Simulation summary

crystal & case & functional & remark & isotropic hyperfine interaction with the indium-115 nucleus [MHz] & ¹¹⁵In hyperfine interaction along the principal axis of weakest coupling [MHz] & ¹¹⁵In A-tensor principal value (middle by absolute value) [MHz] & principal hyperfine parameter Aii of ¹¹⁵In (largest in magnitude) [MHz] \\
\hline
low-density a-InGaZnO4 (ρ = 4.75 g/cm³) & In atom (neighbours O at 2.02, 2.11, 2.16 and 2.30 Å; H at 2.37 Å; nearest metal Zn at 2.80 Å; 2.32 Å from the defect) at an O vacancy holding one H (charge 0; as H on metal; the missing O was bonded to 3 In; nearest metals In at 2.2 Å, In at 2.3 Å, In at 2.4 Å, Zn at 3.2 Å and In at 3.7 Å) & LAK on r²SCAN geometries & not checked against measurements; a learned potential made the glass; it may ionize in a larger cell; the isotropic part lacks core polarization; this form is never the stable one in HSE06 & 365 & 319 & 325 & 452 \\
amorphous indium zinc oxide with an atomic In:Zn ratio of 5:1 & In atom (neighbours O at 2.10, 2.12, 2.15, 2.18 and 2.23 Å; nearest metal In at 3.04 Å; 2.2 Å from the defect) at an O vacancy with one H 3.6 Å away (charge 0; as H on metal; the missing O was bonded to 4 In; the metals nearest to the vacant site are In at 2.0 Å, In at 2.2 Å, In at 2.4 Å, In at 2.5 Å and In at 3.5 Å) & HSE06 on r²SCAN geometries & not checked against measurements; a learned potential made the glass; it may ionize in a larger cell; this method's Ga and In couplings were 30 to 70% too small in two measured radicals; the isotropic part lacks core polarization; this form is never the stable one in HSE06 & 864 & 825 & 826 & 940 \\
amorphous indium gallium oxide with an atomic In:Ga ratio of 1:2 & In atom (neighbours O at 2.16, 2.17, 2.22, 2.22, 2.26 and 2.28 Å; nearest metal Ga at 3.10 Å; 5.88 Å from the defect) at an O vacancy holding one H (charge 0; as H on metal; the missing O was bonded to 4 In; nearest metals In at 2.0 Å, In at 2.3 Å, In at 2.4 Å, Ga at 3.4 Å and Ga at 3.6 Å) & LAK on r²SCAN geometries & not checked against measurements; a learned potential made the glass; it may ionize in a larger cell; the isotropic part lacks core polarization; this form is never the stable one in HSE06 & 220 & 219 & 219 & 221 \\
In-Ga-Zn oxide (amorphous, 1:3:6 metal atomic ratio) & In atom (neighbours O at 2.06, 2.12, 2.14, 2.21 and 2.28 Å; nearest metal Ga at 3.01 Å; 2.59 Å from the defect) at an O vacancy holding one H (charge 0; as H on metal; the missing O was bonded to 3 In and 1 Zn; nearest metals Zn at 2.3 Å, In at 2.3 Å, In at 2.3 Å, In at 2.6 Å and In at 3.0 Å) & r2SCAN & not checked against measurements; a learned potential made the glass; it may ionize in a larger cell; this method's Ga and In couplings were 30 to 70% too small in two measured radicals; the isotropic part lacks core polarization; this form is never the stable one in HSE06 & 422 & 416 & 418 & 430 \\
In-Ga-Zn oxide (amorphous, 4:2:3 metal atomic ratio) & In atom (neighbours O at 2.11, 2.13, 2.19 and 2.23 Å; nearest metal Ga at 3.12 Å; 2.22 Å from the defect) with the most spin in its sphere at an O vacancy with one H 3.1 Å away (charge 0; as H on metal; the missing O was bonded to 1 In, 1 Ga and 2 Zn; the metals nearest to the vacant site are Zn at 1.9 Å, In at 2.2 Å, In at 2.4 Å, Ga at 2.7 Å and Ga at 3.4 Å) & HSE06 on r²SCAN geometries & not checked against measurements; a learned potential made the glass; it may ionize in a larger cell; this method's Ga and In couplings were 30 to 70% too small in two measured radicals; the isotropic part lacks core polarization; this form is never the stable one in HSE06 & 3489 & 3415 & 3419 & 3633 \\
In-Ga-Zn oxide (amorphous, 5:1:3 metal atomic ratio) & In atom (neighbours O at 2.11, 2.16, 2.17, 2.18, 2.29 and 2.30 Å; nearest metal Zn at 3.25 Å; 5.13 Å from the defect) at an O vacancy with one H 2.3 Å away (charge 0; as H on metal; the missing O was bonded to 3 In and 1 Zn; the metals nearest to the vacant site are In at 1.9 Å, In at 2.0 Å, In at 2.7 Å, Zn at 2.7 Å and In at 3.4 Å) & LAK on r²SCAN geometries & not checked against measurements; a learned potential made the glass; the structure isn't a minimum in HSE06; the isotropic part lacks core polarization; this form is never the stable one in HSE06 & 62.8 & 60.0 & 60.3 & 68.2 \\
In-Ga-Zn oxide (amorphous, 1:1:4 metal atomic ratio) & In atom (neighbours O at 2.08, 2.13 and 2.14 Å; nearest metal Zn at 2.78 Å; 2.48 Å from the defect) with the most spin in its sphere at an O vacancy holding one H (charge 0; as H on metal; the missing O was bonded to 1 In and 2 Zn; nearest metals Zn at 1.6 Å, In at 2.1 Å, In at 2.5 Å, Ga at 3.0 Å and Zn at 3.0 Å) & LAK on r²SCAN geometries & not checked against measurements; a learned potential made the glass; the isotropic part lacks core polarization; this form is never the stable one in HSE06 & 7602 & 7489 & 7493 & 7824 \\
amorphous indium gallium oxide with an atomic In:Ga ratio of 1:1 & In atom (neighbours O at 2.01, 2.08, 2.24 and 2.30 Å; nearest metal Ga at 2.82 Å; 2.66 Å from the defect) with the most spin in its sphere at an O vacancy holding one H (charge 0; as H on metal; the missing O was bonded to 1 In and 2 Ga; nearest metals Ga at 2.0 Å, Ga at 2.3 Å, In at 2.4 Å, In at 2.7 Å and In at 3.5 Å) & r2SCAN & not checked against measurements; a learned potential made the glass; this method's Ga and In couplings were 30 to 70% too small in two measured radicals; the isotropic part lacks core polarization; this form is never the stable one in HSE06 & 2786 & 2702 & 2711 & 2945 \\